Simulation summary

With r2SCAN, we obtain for K$_{2}$Cu$_{2}$Cd(CN)$_{6}$ (C2/m, #12) a theoretical density of 2.51 g/cc and an E$_{coh}$ of 4.91 eV atom⁻¹.

Calculations on CaCo$_{2}$Sb$_{2}$ (I4/mmm, #139) with r2SCAN yield a site magnetic moment (max.) of 0.97 Bohr magnetons, a spontaneous magnetization of 0.21 T, an absolute value of the spin polarization at E$_{F}$ of 1 % and a magnetic energy difference ΔE = E$_{other}$ − E$_{FM}$ (lowest-energy other order) of 9 meV per magnetic atom.

With r2SCAN+U, we obtain for Li$_{2}$Fe$_{3}$SbO$_{8}$ (P6$_{3}$mc, #186) a total magnetic moment per atom of 0.00 μ_B/atom.

Calculations on RbRuP (P4/nmm, #129) with rev-vdW-DF2 yield a ΔH$_{f}$ of -0.53 eV atom⁻¹.

Calculations on CsPF$_{6}$ (R-3, #148) with r2SCAN yield a theoretical density of 3.59 g/cc, a formation energy ΔE$_{cp}$ relative to the most competing phases of -229 meV atom⁻¹ and an E$_{coh}$ of 4.18 eV atom⁻¹.

With r2SCAN+rVV10, we obtain for CrAsS (P2$_{1}$3, #198) a ΔH$_{f}$ of -0.62 eV atom⁻¹.

Calculations on Sr$_{3}$PCl$_{3}$ (Pm-3m, #221) with r2SCAN+rVV10 yield a total magnetic moment per atom of 0.00 μ_B/atom.

With r2SCAN+rVV10, we obtain for Mn$_{2}$Rh$_{3}$TiTe$_{3}$ (Imm2, #44) a volume of 19.2 Å3/atom.